Calculated properties

[r2SCAN+rVV10] ferroelectric orthorhombic (Pca2_1) HfO2 with 3.12% uncompensated oxygen vacancies (per O site), (111) film at 0% biaxial strain, Hf32O62 cell (remark: not checked against measurements): cell length a = 5.229 Å, lattice parameter b = 5.015 Å, c lattice parameter = 5.024 Å
[r²SCAN] La2PI2 (P-3m1) (remark: without dispersion, so weakly bound layers or chains may lie too far apart): cell length a = 4.352 Å, unit-cell parameter c = 11.212 Å
[GGA-PBEsol] anatase TiO2 co-doped with 2 In and 2 Ta on Ti sites per 8 formula units, lowest arrangement found, stress-free, space group P-1, the ideal anatase cell's axes a ≤ b (remark: not checked against measurements): a-axis length = 3.861 Å, b = 3.868 Å, unit cell parameter c = 10.099 Å, V/f.u. = 37.71 Å³, greatest deviation of any interaxial angle from 90° = 0.5 °
[LDA] polar orthorhombic (Pca21) Hf0.5Zr0.5O2 with Mn on 3.12% of the cation sites and compensating vacancies on 1.56% of the O sites, stress-free, one quasi-random Zr16Hf15MnO63 cell (remark: not checked against measurements): cell length a = 5.191 Å, lattice parameter b = 4.994 Å, c lattice parameter = 5.026 Å